Simulation summary

LiAl₃Cu₁₂ in Im3̄m, cubic by SevenNet-l3i5 (machine-learned potential) => V/N 12 Å³ per atom
Sn₃Ge₆Si in Cm, monoclinic by rSCAN => DOS within ~0.4 eV of EF 0.033 states/eV per atom
Al₃GaSb₂As₂ in Cmm2, orthorhombic by LDA => electron effective mass m* 0.12 mₑ
Tl₂SeCl₂Br₄ (101) in I4/m, tetragonal, 17.4-Å-thick slab by EV93 => electron affinity 4.1 eV
Zn₂SSe in Pmm2, orthorhombic, neutral antisite Zn on the S sublattice (site 1 of 3), simulation box of 24 atoms by HSE (remark: doubtful) => M_tot per cell 0.250 Bohr magnetons, largest local magnetic moment (spin contribution) 0.034 Bohr magnetons
InAlPAs in Pmn21, (100) surface, 4.1 Å film by HSE06@PBE => ionization energy 6.0 eV
MgTiNb₂O₈ in C2, monoclinic, neutral Nb vacancy (4-fold site), simulation box of 24 atoms by PBEsol+U+SOC => M_tot per cell 5 Bohr magnetons, largest local magnetic moment (spin contribution) 0.973 Bohr magnetons, max. abs. orbital moment on a single atom 0.003 Bohr magnetons
LiCrSe2, (11-20) film, about 7 Å thick ({110} on the underlying cubic axes), with Cu for the outermost Li by HSEsol => largest local magnetic moment (spin contribution) 3.195 Bohr magnetons
GaAl₃N₃Sb in P3m1, trigonal, 2D sheet, 1-layer-thick film by rVV10 (remark: doubtful) => energy of cleavage 0.6 J m⁻²
Hf₂Si (100) in I4/mcm, tetragonal, 6.5-Å-thick slab by HISS => theoretical bandgap 0.0 eV
In₂Ga₂AlAs₅ (100) in I4̄m2, tetragonal, 4.1-Å-thick slab by LDA (remark: doubtful: it includes the strain energy of another functional's geometry) => surface energy 0.6 J m⁻²
HfTiCu₃ in P4/nmm, tetragonal, Zr on the Hf site, 1-in-8 replacement by PET-OMAD-S (machine-learned potential) => ΔE_sub 0.0 eV
Mg3NbCo8 in P3m1 by r²SCAN => a-axis lattice constant 4.806 Å, cell parameter along the c axis 7.830 Å
GaAl3P3As in P3m1, (11-20) surface, 7.8 Å film by GGA-PBEsol => electron affinity 4.0 eV
CoPtNiSi₃ in R3m, rhombohedral, neutral antisite Pt on the Ni sublattice, simulation box of 24 atoms by LDA => DOS within ~0.4 eV of EF 0.481 states/eV per atom
AuCu₅Sn₃Bi₃ in P3m1, trigonal, neutral native Au interstitial, 36-atom cell, μi = μi(pure element) by OFR2 (remark: doubtful: it includes the strain energy of another functional's geometry) => E_form -0.1 eV